Computed values

crystal; space group; method; bulk modulus B0 [GPa]
Zr6AlO; R-3; r²SCAN; 114